Calculated properties

Crystal, Symmetry, Case, Functional, Remark, Result
AlTa3Co8, P3m1, -, MACE-MPA-0 (machine-learned potential), -, volume 12.5 Å^3/atom
YV2CoH6, Amm2, -, PET-OMat-S (machine-learned potential), without LO-TO splitting, ω_max(Γ) 1987 cm⁻¹
CsCl-type VRu, -, -, r2SCAN meta-GGA, without LO-TO splitting, ω_max(Γ) 56 cm⁻¹
Fe5Pt3Ni2, P4/mmm, +1.5% axial strain along [100] at fixed cross-section, DFT (PBEsol), -, net magnetic moment μ 1.62 μB/atom